First-principles data

[transition-state theory on HSE06-D3(BJ)//r2SCAN+rVV10] amorphous HfO2 surface with an OH density of 6.7 nm⁻², reaction Hf(NMe2)4 → HfC8H24N4(H)* (in which the surface's O-H bond parts, with what it took from the surface in brackets; Hf(NMe2)4 = tetrakis(dimethylamido)hafnium) at a full inhibitor layer of butyl(dimethylamino)dimethylsilane (bound by SiMe2(nBu)(NMe2) + H* → SiC6H15* + C2H7N; 2.5 per nm²), less one molecule per cell,, 1.19 nm² cell, gas at 10 Pa (remark: not checked against measurements; one patch of a glass that a learned potential made; the product can fall back, so it assumes a further step that takes 1 s; with estimated vibrations): log10 of the net rate per site in s⁻¹ at 150 °C, ignoring competing reactions = -4.3, log10 of the net rate per site in s⁻¹ at 250 °C, ignoring competing reactions = -7.4, log10 of the net rate per site in s⁻¹ at 350 °C, ignoring competing reactions = -9.6